DFT results

Formula; System; Functional; Remark; Binding energy of F relative to interstitial F at 5.1 Å into the amorphous HfO2, positive for bound, EF at the a-In2O3 VBM [eV]; Eb (positive if bound) vs. interstitial F 5.1 Å into amorphous HfO2, EF at mid-gap of amorphous In2O3 [eV]; EB, positive when bound, relative to interstitial F 5.1 Å deep in amorphous HfO2, EF = E_CBM of amorphous In2O3 [eV]
missing O atom with F added, near the boundary of amorphous HfO2 on amorphous In2O3; z = 0.0 Å into amorphous HfO2, with z = 0 at interface 1; HSE; "one site in one model; a lower structure may be missing; not checked against measurements"; 2.44; 2.44; 2.44